First-principles data

| formula | space group | theory | density of states within about 0.4 eV of the Fermi energy [states/eV per atom] |
|---|---|---|---|
| CaAu2Al | P63/mmc | mBEEF | 0.362 |